EAM (force field) predicts that Fe5NiPt4 (Pmmm) has a lowest optical phonon at the zone centre (negative if imaginary) of 27.77 cm⁻¹.
PBEsol gives Tl3AsSe3 (R3m) (+2.25% uniaxial strain along [1-100], other dimensions held) a lowest optical phonon at the zone centre (negative if imaginary) of 18.17 cm⁻¹.
SevenNet-0 (machine-learned potential) predicts that PdRuSi (P4/nmm) (remark: doubtful: it relaxed to a cell whose proportions differ from the given one's by over 8%) has a lowest optical phonon at the zone centre (negative if imaginary) of 40.92 cm⁻¹.
PBEsol predicts that V2WCr2 (R-3m) has a lowest optical phonon at the zone centre (negative if imaginary) of 214.3 cm⁻¹.
PBEsol gives HfMoNb (P3m1) a lowest optical phonon at the zone centre (negative if imaginary) of 121.8 cm⁻¹.
HSE06 predicts that SrHg4Ge3 (P4/mmm) has a lowest optical phonon at the zone centre (negative if imaginary) of 21.81 cm⁻¹.
PET-OMat-S (machine-learned potential) predicts that ZrCr2Pd9 (P4/mmm) has a lowest optical phonon at the zone centre (negative if imaginary) of 76.07 cm⁻¹.
PBEsol predicts that AlO8TlW2 (P-3m1) has a lowest optical phonon at the zone centre (negative if imaginary) of 30.68 cm⁻¹, a mean electronic relative permittivity of 3.305, an onset of strong absorption (10 per μm) of 4.711 eV, a reflectance at 589 nm of 12.47 %, a refractive index at 589 nm of 2.092 and an extinction coefficient at 589 nm of 0.000.
PBEsol predicts that CdO6Sr2U (Fm-3m) has a lowest optical phonon at the zone centre (negative if imaginary) of -206.2 cm⁻¹, a mean electronic relative permittivity of 4.539, a long-wavelength refractive index (mean over directions) of 2.130 and a birefringence (extraordinary less ordinary index) of 0.000.
PBEsol gives Ge2Li (R-3m) a lowest optical phonon at the zone centre (negative if imaginary) of 171.2 cm⁻¹.
PBEsol gives ClLi4N (R-3m) (+1.5% biaxial strain in the (10-10) plane) a lowest optical phonon at the zone centre (negative if imaginary) of 128.5 cm⁻¹, a mean electronic relative permittivity of 4.098 and a long-wavelength refractive index (mean over directions) of 2.024.
SevenNet-l3i5 (machine-learned potential) predicts that O6RuSr2Zr (P4/mmm) has a lowest optical phonon at the zone centre (negative if imaginary) of -72.02 cm⁻¹.